Calculated properties

Crystal, Symmetry, Theory, Result
PdNi3TiZrHfAs4, "Pm, monoclinic", DFT (r2SCAN), arsenic 4p density of states at the Fermi energy per eV per arsenic atom 0.057
IrCoBaAs2, "I-4m2, tetragonal", DFT (r2SCAN), barium 5d density of states at the Fermi energy per eV per barium atom 0.52; cobalt 3d density of states at the Fermi energy per eV per cobalt atom 0.72; iridium 5d density of states at the Fermi energy per eV per iridium atom 0.53; arsenic 4s density of states at the Fermi energy per eV per arsenic atom 0.022; arsenic 4p density of states at the Fermi energy per eV per arsenic atom 0.32